wurtzite-structure AlN containing 37.5 at.% zinc and 12.5 at.% molybdenum relative to total cations, stress-free, one quasi-random Al24Zn18Mo6N48 cell | HSE06 (remark: the gap is narrow, which makes responses unsure; only r2SCAN+rVV10 found the lowest electronic state; an electronic state is unsure) | static dielectric tensor component ε11 = ε22 at constant strain (3 ∥ c) 12.18 | ε33^S (static) 19.45
wurtzite Ga0.75Sc0.25N with 12.5% Gd on the cation sublattice, stress-free, one quasi-random Ga30Sc12Gd6N48 cell | r²SCAN+rVV10 (remark: not checked against measurements) | static dielectric tensor component ε11 = ε22 at constant strain (3 ∥ c) 11.31 | ε33^S (static) 15.09
wurtzite-structure AlN containing 16.7 at.% zinc and 16.7 at.% silicon relative to total cations, (0001) film at -1% biaxial strain, one quasi-random Al32Zn8Si8N48 cell | LDA (remark: not checked against measurements) | static dielectric tensor component ε11 = ε22 at constant strain (3 ∥ c) 8.65 | ε33^S (static) 9.88
wurtzite Al0.67Sc0.33N with Y on 16.7% of the cation sites, (0001) film at 0% biaxial strain, one quasi-random Al24Sc16Y8N48 cell | PBEsol (remark: not checked against measurements) | static dielectric tensor component ε11 = ε22 at constant strain (3 ∥ c) 11.22 | ε33^S (static) 17.22